rev-vdW-DF2 gives acac adsorbed on Al/Ir-terminated IrAl(110) (acac: acetylacetonate) a net adsorbate charge (Bader partitioning of the electron density) of -1.30 e, an adsorption-induced work function change at a coverage of one adsorbate per 1.02 nm² of -0.91 eV and a harmonic ν$_{max}$ of the adsorbate of 3044 cm-1.
r2SCAN+rVV10 gives adsorbed MoO$_2$Cl$_2$ on bare Ru(0001) (undissociated, 0.99 molecules/nm²) (remark: partly dissociated, with a bond stretched by over 18%; at best metastable, as a reacted form is lower in r2SCAN+rVV10) a Bader net charge on the adsorbed molecule or its fragments of -1.19 e and a ΔΦ$_{ads}$ of -0.17 eV.
rev-vdW-DF2 gives C2 adsorbed on Ru/Si-terminated CsCl-type RuSi(110) a net adsorbate charge (Bader partitioning of the electron density) of -1.91 e, an adsorption-induced work function change at a coverage of one adsorbate per 0.97 nm² of 0.07 eV and a harmonic ν$_{max}$ of the adsorbate of 1489 cm-1.
rev-vdW-DF2 gives Ni(CH2CCH2)Cp adsorbed on Si-terminated NiSi2(111) a net adsorbate charge (Bader partitioning of the electron density) of -1.25 e, an adsorption-induced work function change at a coverage of one adsorbate per 1.15 nm² of -0.56 eV and a harmonic ν$_{max}$ of the adsorbate of 3117 cm-1.
rev-vdW-DF2 gives HCl adsorbed on Rh(111) with an Cl precoverage of 6.0 nm⁻² (lateral cell area: 1.01 nm²) a net adsorbate charge (Bader partitioning of the electron density) of 0.07 e, a work-function difference between the surface with and without the adsorbate of -0.13 eV and a harmonic ν$_{max}$ of the adsorbate of 2275 cm-1.
r2SCAN+rVV10 gives MgCp2 adsorbed on Ir(111), with a quarter layer of O in fcc hollows (2×2) (undissociated, 0.98 molecules/nm²) (remark: partly dissociated, with a bond stretched by over 18%) a Bader net charge on the adsorbed molecule or its fragments of 0.89 e and a ΔΦ$_{ads}$ of -1.68 eV.
rev-vdW-DF2 gives CCHCHCHC adsorbed on Ni/Si-terminated NiSi(010) (axes b < a < c) (remark: the surface itself rearranges) a net adsorbate charge (Bader partitioning of the electron density) of -2.60 e, an adsorption-induced work function change at a coverage of one adsorbate per 1.16 nm² of -0.43 eV and a harmonic ν$_{max}$ of the adsorbate of 3067 cm-1.
rev-vdW-DF2 gives SiBrI adsorbed on Si-terminated Mo5Si3(110) a net adsorbate charge (Bader partitioning of the electron density) of -0.28 e, an adsorption-induced work function change at a coverage of one adsorbate per 1.01 nm² of 0.45 eV and a harmonic ν$_{max}$ of the adsorbate of 416 cm-1.
r2SCAN+rVV10 gives InCp adsorbed on hydroxylated wurtzite ZnO(0001), with 5.6 bridging OH per nm² (undissociated, 0.92 molecules/nm²) (remark: partly dissociated, with a bond stretched by over 18%; the slab has an unscreened polarization field; a bond of the surface opens) a Bader net charge on the adsorbed molecule or its fragments of 0.44 e and a vacuum energy level shift on adsorption of 1.36 eV.
rev-vdW-DF2 gives SiBr3 adsorbed on Si/Ti-terminated C54-TiSi2(131) (axes a < b < c) (remark: some starts fell apart, so it may be short-lived) a net adsorbate charge (Bader partitioning of the electron density) of -0.80 e, an adsorption-induced work function change at a coverage of one adsorbate per 1.11 nm² of 0.48 eV and a harmonic ν$_{max}$ of the adsorbate of 398 cm-1.
r2SCAN+rVV10 predicts that N2O adsorbed on hydroxylated β-Ga2O3(010), with 5.8 terminal OH and 5.8 bridging OH per nm² (coverage 0.73 per nm², intact) has a Bader net charge on the adsorbed molecule or its fragments of -0.01 e and a vacuum energy level shift on adsorption of -0.01 eV.
rev-vdW-DF2 gives Mo((CH3)3CN)(N(CH3)2)2 adsorbed on Si-terminated tetragonal MoSi2(112) a net adsorbate charge (Bader partitioning of the electron density) of -0.71 e, an adsorption-induced work function change at a coverage of one adsorbate per 1.65 nm² of -1.09 eV and a harmonic ν$_{max}$ of the adsorbate of 3037 cm-1.
r2SCAN+rVV10 gives WCl5 adsorbed on β-Si3N4(0001) with 6.0 NH2 and 6.0 NH per nm² (coverage 0.67 per nm², intact) a Bader net charge on the adsorbed molecule or its fragments of -0.21 e, a vacuum energy level shift on adsorption of 1.21 eV and an absolute Hirshfeld spin moment of the adsorbate of 0.99 Bohr magnetons.
r2SCAN+rVV10 gives MeSO3H adsorbed on bare Mo(110) (undissociated, 0.89 molecules/nm²) (remark: at best metastable, as a reacted form is lower in r2SCAN+rVV10) a Bader net charge on the adsorbed molecule or its fragments of -0.17 e and a ΔΦ$_{ads}$ of -1.44 eV.
r2SCAN+rVV10 gives O2 adsorbed on Ge(100)-(2×1), with one Cl on each dimer atom (coverage 0.78 per nm², intact) (remark: distant slab atoms move, so it may depend on the cell's size; at best metastable, as a reacted form is lower in r2SCAN+rVV10; a bond of the surface opens) a Bader net charge on the adsorbed molecule or its fragments of -1.29 e, a vacuum energy level shift on adsorption of 0.03 eV and an absolute Hirshfeld spin moment of the adsorbate of 0.00 Bohr magnetons.
r2SCAN+rVV10 predicts that iPrOH adsorbed on hydroxylated α-Al2O3(0001), with 15.3 bridging OH per nm² (undissociated, 0.73 molecules/nm²) has a Bader net charge on the adsorbed molecule or its fragments of -0.02 e and a vacuum energy level shift on adsorption of 0.00 eV.